First-principles data

compound, case, method, remark, vertical CTL from q = +3 to q = +2 with respect to the GaN VBM [eV], lattice relaxation energy following the vertical +3 → +2 transition [eV], vertical CTL from q = +2 to q = +3 with respect to the GaN VBM [eV], lattice relaxation energy following the vertical +2 → +3 transition [eV], ΔQ = (Σ m_i ΔR_i²)^½ between charge states +3 and +2 [amu^½ Å]
a Ga vacancy near the interface of SiO2 on GaN(1-100), "6.2 Å into the GaN from interface 2, at a site bonded to 4 N", HSE06 hybrid DFT, one site in one model; the defect moves or rebonds away from this site; this method missed its lab check; includes rebonding, 1.94, 1.32, -0.36, 0.97, 13.0